compound; symmetry; case; functional; remark; result
InCuNiHf; F-43m; Sc replacing Hf (Sc(Hf)), 1 out of 8; PBEsol; -; energy of substitution -0.27 eV
Ti3InAl2; P4/mmm; (110) surface, 8.1 Å film; r²SCAN; -; surface formation energy 1.65 J m-2
Al4Cu3Pt2; P2/m; neutral Cu vacancy (V(Cu)) (next to 5 Al, 2 Cu and 3 Pt), 36-site supercell; PBEsol; -; DOS within ~0.4 eV of EF 0.367 states/eV per atom
SnSb3; Pmm2; Si substituting for Sb (next to 2 Sb and 4 Sn), 1 in 24; r²SCAN; doubtful: the cells may differ in a second way, such as a distortion that only some of them made, so their differences needn't come from the stated change; DOS within ~0.4 eV of EF 0.413 states/eV per atom